Computed values

| Crystal | Space group | Case | Method | Density of states within about 0.4 eV of the Fermi level [states/eV per atom] |
|---|---|---|---|---|
| Ga4Pt3IrLa2 | P-4m2, no. 115 | neutral gallium self-interstitial, 30-atom simulation cell | DFT (PBEsol) | 0.511 |
| AlIn3N2P2 | Pmm2, no. 25 | neutral antisite phosphorus on the aluminum sublattice, 32-atom simulation cell | WC | 0.097 |